Computed values

DFT-HSE06 run on magnesium selenide (space group No. 136) finished: theoretical Eg (direct) = 3.66 eV; vs observed: MgSe (zinc blende, F-43m): band gap = 4.05 eV (300 K)
r2SCAN+rVV10 run on CaHfO2(OH)2 (space group Pnc2), no spin finished: theoretical Eg (direct) = 5.15 eV
DFT-PBE run on Tl2PbZrS4 (space group No. 15) finished: theoretical Eg (direct) = 1.63 eV
HSEsol run on cesium strontium bromide (space group No. 74) finished: theoretical Eg (direct) = 5.62 eV, density = 3.82 g/cm³, decomposition energy (negative if stable) = 12 meV per atom
DFT-HSE06 run on Ga2HfSe4 (space group No. 164) finished: theoretical Eg (direct) = 2.02 eV
DFT-PBE run on Bi2Br3F3 (space group No. 12) finished: theoretical Eg (direct) = 2.68 eV
DFT-HSE06 run on CaPdF6 (space group No. 148) finished: theoretical Eg (direct) = 4.51 eV
DFT-HSE06 run on Li3SCl (space group No. 160) finished: theoretical Eg (direct) = 4.89 eV
rev-vdW-DF2 run on CaBi2Te4 (space group No. 166) finished: theoretical Eg (direct) = 0.66 eV
DFT-HSE06 run on Ba2MnIF5 (space group No. 71) finished: theoretical Eg (direct) = 5.68 eV, density = 5.02 g/cm³
DFT-HSE06 run on Tl2TiBr6 (space group No. 14) finished: theoretical Eg (direct) = 2.37 eV
r2SCANh run on Sr6N3H2Br (space group No. 164) finished: theoretical Eg (direct) = 2.83 eV, density = 4.22 g/cm³, decomposition energy (negative if stable) = 4 meV per atom